First-principles data

r²SCAN+D3(BJ) predicts that TaMoS3Te in P3m1 (+1% biaxial strain parallel to (0001)) (remark: doubtful: two programs disagree under rVV10) has a mean density of states in a window of roughly ±0.2 eV centred on E_F of 0.238 states/eV per atom. BEEF-vdW gives LaRuSi in P4/nmm a mean density of states in a window of roughly ±0.2 eV centred on E_F of 0.751 states/eV per atom. r2SCAN predicts that Ru4PtAl5 in P4/mmm has a mean density of states in a window of roughly ±0.2 eV centred on E_F of 0.592 states/eV per atom. BEEF-vdW predicts that CoAgTe4 in P2/m has a mean density of states in a window of roughly ±0.2 eV centred on E_F of 0.580 states/eV per atom, a Hill shear modulus of 16.26 GPa, an E_VRH of 42.00 GPa, a ν_H of 0.292, a polycrystalline longitudinal elastic wave velocity v_l of 2.800 km/s and a transverse sound velocity v_t of the polycrystalline aggregate of 1.519 km/s.